We ran r2SCAN+U on SnNbMoO6 (space group P42nm) and found that its mean Mo spin magnetic moment including the spin polarization it induces is 3 μB.

We ran DFT-r2SCAN on tetragonal SrVHO2 (space group P4/mmm) and found that its mean V spin magnetic moment including the spin polarization it induces is 2 μB.

When rhombohedral BaMnF6 (space group R-3m) is calculated with r2SCAN+U, the mean Mn spin magnetic moment including the spin polarization it induces is 3 μB.

We ran DFT-r2SCAN on tetragonal BaPr2MnS5 (space group I4/mcm) and found that its mean Mn spin magnetic moment including the spin polarization it induces is 4.96 μB.

We ran DFT-r2SCAN on cubic LaYAgSn (space group F-43m) and found that its mean Y spin magnetic moment including the spin polarization it induces is 0.93 μB.

We ran r2SCAN+U on monoclinic Ho2CuB4O10 (space group P2_1/c) and found that its mean Cu spin magnetic moment including the spin polarization it induces is 1 μB.

We ran r2SCAN+U on orthorhombic Ag2CoScF7 (space group Imma) and found that its mean Co spin magnetic moment including the spin polarization it induces is 3 μB.

When tetragonal MnTiO4 (space group I-4m2) is calculated with r2SCAN+U, the mean Mn spin magnetic moment including the spin polarization it induces is 3 μB.